Calculated properties

When an In atom (bonded to 5 O; to 6 O without the defect; 3.46 Å from the defect) at an O vacancy holding two H (charge +2; as one H on metal and a hydroxyl; the missing O was bonded to 2 In and 1 Ga; nearest metals Ga at 1.8 Å, In at 2.4 Å, Zn at 2.9 Å, In at 3.0 Å and In at 3.7 Å) in InGaZnO4 quenched into the amorphous state at 270 K ps⁻¹ is calculated with LAK on r²SCAN geometries (remark: such values missed their lab check, which had only other elements; a learned potential made the glass), the nuclear quadrupole interaction constant C_Q(¹¹⁵In) is 204 MHz.
When the aqueous [Fe(C6H5N3)(H2O)5]²⁺ ion (octahedral, quintet, ligand bound by 1 ring N, protonated at ring N; ligand, in any protonation state: benzotriazole) is calculated with B3LYP-D4/C-PCM with no outer waters, the r(O–H) for the most positive H is 0.971 Å, the zero-point energy correction is 604.8 kJ/mol and the CN of Fe is 6.
When tricarbonyl(trimethylenemethane)ruthenium adsorbed on a full inhibitor layer of (dimethylamino)trimethylsilane (bound by SiMe3(NMe2) + H* → SiC3H9* + C2H7N; 2.0 per nm²), less one molecule per cell, on β-Si3N4(0001) with 6.0 OH/nm² and 6.0 NH/nm² (1.50 nm² periodic slab model) is calculated with optB88-vdW//r²SCAN+rVV10 (remark: not checked against measurements; the slab has a lower form), the adsorption energy for molecular (undissociated) adsorption, negative if favourable is -0.85 eV.
When the gas-phase reaction cyclo[CH(CH(CH3)2)CH2CH2CH(CH3)CH2CH2] → cyclo[CH(CH3)CH2CH2CHCH2CH2] + CH3CHCH3 is calculated with PBE0-D3(BJ) (remark: not checked against measurements), the molar enthalpy of reaction at 298 K is 324.9 kJ/mol and the ΔS_rxn (298 K, 1 bar) is 220 J/(mol K).
When the reaction (CH3)3CNH2* → (CH3)3CNH* + H* on Si-terminated Mo5Si3(110) is calculated with harmonic transition-state theory on optB88-vdW//rev-vdW-DF2 (remark: the same calculation in rev-vdW-DF2 missed its lab check on barriers), the 200 °C forward rate constant, log10(k/s⁻¹) is 5.5, the 300 °C forward rate constant, log10(k/s⁻¹) is 6.7, the 400 °C forward rate constant, log10(k/s⁻¹) is 7.6, the log10 of the reverse rate constant in s⁻¹ at 300 °C, per site at unit coverages is -1.4 and the log10 of the probability of reaction per surface impingement from the gas at 300 °C is -1.6.
We ran optB88-vdW//rev-vdW-DF2 on CH3NH2(ads) on Si-terminated TiSi2(111), C54 phase (remark: the same calculation in rev-vdW-DF2 missed its lab check on binding energies) and found that its harmonic-oscillator adsorption free energy at 10 Pa, 200 °C is 0.42 eV, its harmonic-oscillator adsorption free energy at 10 Pa, 300 °C is 0.67 eV and its harmonic-oscillator adsorption free energy at 10 Pa, 400 °C is 0.92 eV.
When the surface reaction I2(ads) → 2 I(ads) on Si-terminated WSi2(112) (tetragonal phase) is calculated with optB88-vdW//rev-vdW-DF2 (remark: not checked against measurements), the ΔE_rxn (species adsorbed separately) is -2.04 eV.
We ran PBE0-D3(BJ)//ωB97X-D3(BJ) on the gas-phase dissociative ionization e⁻ + InMe2(NEt2) → InMe(NEt2) + CH3⁺ + 2 e⁻ (remark: not checked against measurements) and found that its reaction threshold energy from thermochemistry at 0 K is 12.60 eV.
When (benzene)(1,3-cyclohexadiene)ruthenium adsorbed on a-SiO2 with an OH site density of 4.1 sites/nm² (1.45 nm² periodic slab model) is calculated with HSE06-D3(BJ)//r²SCAN+rVV10 (remark: not checked against measurements; one patch of a glass that a learned potential made; the slab has a lower form), the adsorption energy for molecular (undissociated) adsorption, negative if favourable is -1.19 eV.
We ran LAK on r²SCAN geometries on an In atom (neighbours O at 2.09, 2.13 and 2.15 Å; H at 2.02 Å; nearest metal Zn at 2.96 Å; 1.73 Å from the defect) with the most spin in its sphere at an O vacancy holding one H (charge 0; as H on metal; the missing O was bonded to 3 In; nearest metals In at 1.7 Å, Zn at 2.4 Å, In at 2.5 Å, Zn at 2.5 Å and Zn at 3.2 Å) in amorphous In-Zn oxide (In:Zn = 2:1) (remark: a learned potential made the glass; the structure isn't a minimum in HSE06; it may ionize in a larger cell; this form is never the stable one in HSE06) and found that its integrated s spin density within the atom's PAW sphere is 0.115 electrons, its spin-up minus spin-down p occupancy of the atom's PAW sphere is 0.113 electrons and its d contribution to the atomic spin moment inside the PAW sphere is 0.000 electrons.
We ran HSE on a F atom occupying an O lattice site (F_O) in sapphire (aluminium oxide) (charge 0, spin 1/2, about C2 symmetry, nucleus: Al with 6 O at 1.82 to 1.99 Å, 2.76 Å from the atom with the most spin, mean of 2 alike) (remark: this charge is never the stable one) and found that its aluminum-27 nuclear quadrupole coupling eQV_zz/h is -3.64 MHz, its quadrupole asymmetry parameter is 0.84, its ∫(ρ↑ − ρ↓) dV over the atom's Voronoi cell is 0.009 electrons, its PAW-sphere s spin population of the atom is 0.004 electrons, its site-projected net spin of p character (PAW sphere) is 0.003 electrons and its integrated d spin density inside the atomic PAW sphere is 0.001 electrons.
When the gas-phase reaction SiMe(OMe)3 + HF → SiMeF(OMe)2 + MeOH is calculated with PBE0-D3(BJ), the size of the imaginary frequency along the reaction coordinate at the transition state is 413 cm-1, the d(F-H) of the breaking bond in the transition state is 1.289 Å, the d(Si-O) of the breaking bond in the transition state is 1.819 Å, the interatomic distance between oxygen and hydrogen in the transition state, for the bond that forms is 1.078 Å and the interatomic distance between silicon and fluorine in the transition state, for the bond that forms is 2.043 Å.
We ran GGA-PBEsol on HfO2 in the tetragonal P42/nmc phase with 6.25% lanthanum and 6.25% niobium substitution on the cation sublattice (zero stress, one Hf28La2Nb2O64 special quasirandom structure (SQS)) (remark: not checked against measurements; the tetragonal cell is distorted, and is tetragonal only on average) and found that its minimum pseudocubic lattice parameter is 5.088 Å, its intermediate pseudocubic lattice constant is 5.105 Å and its longest cell edge in the pseudocubic setting is 5.186 Å.
We ran harmonic transition-state theory on optB88-vdW//rev-vdW-DF2 on the reaction SiF2I* → SiFI* + F* on Ni/Si-terminated NiSi(010) (axes b < a < c) (remark: the same calculation in rev-vdW-DF2 missed its lab check on barriers) and found that its 200 °C forward rate constant, log10(k/s⁻¹) is 8.1, its 300 °C forward rate constant, log10(k/s⁻¹) is 8.9, its 400 °C forward rate constant, log10(k/s⁻¹) is 9.5 and its log10 of the reverse rate constant in s⁻¹ at 300 °C, per site at unit coverages is 3.9.
When Me-amd adsorbed on Si-terminated CoSi2(111) (Me-amd: N,N'-dimethylacetamidinate) is calculated with rev-vdW-DF2, the net adsorbate charge (Bader partitioning of the electron density) is -0.65 e, the ΔΦ_ads at an area of 1.12 nm² per adsorbate is -1.36 eV and the highest adsorbate normal-mode frequency (harmonic approximation) is 3086 cm-1.
We ran r²SCAN on SnO2 (P42/mnm) with Si on 2.08% of the Sn sites (5.7×10²⁰ cm⁻³) (periodic array of neutral dopants, at the undoped r2SCAN lattice, no spin-orbit coupling) (remark: not checked against measurements) and found that its doping-induced shift of the lowest sublevel of the split valence band edge is -0.154 eV, its spectral weight carried by the lowest component of the split valence band maximum is 18 %, its change in energy with doping of the next-to-lowest level arising from valence band edge splitting is 0.093 eV and its Bloch spectral weight of the second level of the split VBM in order of increasing energy is 80 %.